Calculated properties

r2SCAN run on tetragonal La₃RhSe₂ [I4/mmm] finished: density of states within about 0.2 eV of the Fermi level = 0.712 states/eV per atom
LDA run on tetragonal Mg₄Ag₃In [P4/mmm], neutral In vacancy, 64-atom cell, from the pure elements (remark: doubtful: it includes the strain energy of another functional's geometry) finished: defect formation energy = 0.67 eV
rVV10 run on triclinic ordered GaTe₀.₃₇₅Se₀.₅S₀.₁₂₅ [P1], P replacing Se (site 3 of 4), 1 in 8 finished: calculated widest gap near the Fermi level = 0.220 eV
PBEsol run on tetragonal MnFe₈ [I4/mmm], (110) face, 5.9 Å film finished: work function = 5.00 eV